ωB97M-V/C-PCM//B3LYP-D4 predicts that aqueous Si-O scission with HF as the etching species (SiF₃-OSiH₃ cluster for SiO₂) (3 extra explicit H2O, [etchant] = 1 M, associative pathway) (remark: this method missed its lab check; in ωB97M-V/SMD it lies below a neighboring minimum, so is no barrier from that side) has a Gibbs free energy of TS3 (H transfer) relative to the separated reactants at 25 °C of 18.3 kJ/mol.

LC-ωPBE-D3(BJ)/SMD//B3LYP-D4 predicts that the aqueous-phase attack of the OH⁻ ion that cleaves the Si–N bond of Si(NHSiH₃)(NH₂)₂-NHSiH₃ (a cluster representing silicon nitride) (3 extra explicit H2O, [etchant] = 1 M, associative pathway) (remark: this method missed its lab check; in ωB97M-V/SMD it lies below a neighboring minimum, so is no barrier from that side) has a Gibbs energy ΔG of the Si–N bond-breaking transition state TS3 at 25 °C referenced to infinitely separated reactants of 57.9 kJ/mol.